Computed values

crystal, space group, functional, reflectance at 450 nm [%], reflectance at 550 nm [%], reflectance at 633 nm [%], reflectance at 650 nm [%]
Mg5In3, Fmmm, r²SCAN, 84, 86, 84, 83
Cu1 Mn2 Sb3, No. 115, r²SCAN, 59, 52, 62, 63
TiTa5Nb4, C2/m, r²SCAN, 48, 43, 53, 57
Bi2 N2 Th3, No. 12, r2SCAN+rVV10, 45, 42, 42, 42